Computed values

Within r2SCAN meta-GGA, MoNi4 (I4/m) (remark: doubtful: it includes the strain energy of another functional's geometry) is found to have a heat of formation of 0.0 eV/atom.